crystal	symmetry	system	functional	remark	calculated band gap [eV]
trigonal Bi$_{2}$Ga$_{3}$Sb	P3m1, #156	-	DFT-PBE	-	0.00
tetragonal CrF$_{6}$Nb	I4/mmm, #139	(001) biaxial strain, ε = +4.5%	PBE+U	doubtful: the gap is so narrow that the bands may be crossed or inverted	0.09